First-principles data

Task: estimate the r2SCAN+rVV10 result for the LaOPZn(101) surface in P4/nmm.
Answer: surface energy 1.08 J/m²

Task: estimate the DFT (r2SCAN) result for the (211) surface of AuSi in Pnma.
Answer: surface energy 0.72 J/m²

Q: What does DFT (r2SCAN) give for the TiW2(010) surface in Fmmm?
A: The surface energy is 2.97 J/m².

Task: estimate the DFT (r2SCAN) result for the Ag8Al4La(001) surface in I4/mmm.
Answer: surface energy 1.16 J/m²